Within DFT-PBEsol, CoPd (space group P-6m2, no. 187) (3/3 SL) is found to have a V/N of 12.7 A^3/atom.
Nb2TiCN2 (space group Pm, no. 6) was studied in DFT-PBEsol, where its V/N equals 11.1 A^3/atom.
Within PET-OMat-S+D3(BJ) (machine-learned potential), CuAu-ordered GaAs0.5P0.5 (1/1 SL) is found to have a Debye characteristic temperature from elastic data of 362.8 K.
Within DFT-PBEsol, ordered Zn0.5Cd0.5S0.5Te0.25Se0.25 (space group Fmm2, no. 42) (1/1 SL) is found to have a hole effective mass mh* harmonically averaged over directions of 0.214 m0.
A 2D slab of MoS2 (bilayer, 180° twist, S on top of S) was studied in DFT (LDA), where its electron affinity equals 4.23 eV.
CeHfO4 (space group P4/nmm, no. 129) (2/2 SL) was studied in DFT-PBE, where its hole effective mass mh* harmonically averaged over directions equals 0.901 m0.
A sheet of Bi2Se2Te (two layers, parallel, Se over Te) was studied in PBE+rVV10L, where its computed min. direct gap equals 0.706 eV.
Within vdW-DF2, a 2D slab of HfSeTe (bilayer, 0° twist, Te atop Hf) is found to have a binding energy per unit area between the two layers of 0.218 J/m2.
Within DFT-PBEsol, AgAuTl2O4 (space group P-6m2, no. 187) is found to have a ΔEf of -0.45 eV atom⁻¹.
Within MS2, CuAu-ordered GaSb0.5As0.5 (space group P-4m2, no. 115) (1/1 SL) is found to have a V/N of 25.7 A^3/atom.
Within DFT-PBEsol, MnNi3Zn4 (space group P4/mmm) is found to have a net magnetic moment μ of 0.35 μB/atom.
Ba3SrBiSb (space group Pmmm, no. 47) (2/2 SL) was studied in DFT-PBE, where its V/N equals 43.9 A^3/atom.
ordered RbLiSe0.5S0.5 (space group P2_1/m, no. 11) (2/2 SL) was studied in DFT (r2SCAN), where its hole effective mass mh* harmonically averaged over directions equals 1.113 m0.
A 2D slab of InAlO3 (parallel-stacked bilayer, O on top of O) was studied in PBE+D3(BJ), where its lattice parameter a equals 3.119 Å, its average nearest-neighbor distance equals 1.980 Å, its thickness between the outermost atoms equals 12.77 Å and its vertical separation of the two layer centers equals 7.939 Å.
2H-BaMnO3 (space group P6_3/mmc, no. 194) was studied in hybrid DFT (HSE06) (remark: not the ground state), where its net magnetic moment μ equals 0.60 μB/atom.
Within PET-MAD-S 1.6+D3(BJ) (machine-learned potential), a sheet of BiSbS3 (two layers, parallel, S over S) is found to have a binding energy per unit area between the two layers of 0.169 J/m2.